Formula & Symmetry & System & Theory & Result \\
\hline
titanium niobium oxide TiNbO4 & Cmmm & [001], [010] shear strain component = +3% & SevenNet-l3i5 (machine-learned potential) & energy relative to the unstrained cell 2.780 meV/atom; shear stress 2.575 GPa \\
ZnGeN2 & P-6m2 & - & PBE+D3(BJ) & formation energy 0.71 eV per atom \\